Simulation summary

With HSE06@PBE, we obtain for the (010) surface plane of α-calcium hydride (slab thickness = 7.1 Å) an electron affinity of 0.8 eV.